Computed values

Ge2SiN4 [Fd-3m, No. 227] / RPBE (remark: doubtful: it includes the strain energy of another functional's geometry) / energy per atom with Imma (form 1) set to zero 88.99 meV/atom
Li2CoNiO4 [C2/m, No. 12] / MACE-MPA-0 (machine-learned potential) / energy per atom with Imma (form 1) set to zero -0.880 meV/atom
InGaZnO4 (indium gallium zinc oxide) [R3m, No. 160] / DFT (PBEsol) / energy per atom with Imma (form 1) set to zero -22.35 meV/atom